r2SCAN+rVV10 run on Al,P co-doped antipolar orthorhombic Pbca Hf0.5Zr0.5O2 with 3.12% Al and 3.12% P on the cation sites, zero pressure, one Hf15Zr15AlPO64 SQS finished: effective coordination number of phosphorus = 3.9, average first-shell bond length of P = 1.558 Å, effective coordination number of oxygen = 3.2, average first-shell bond length of O = 2.090 Å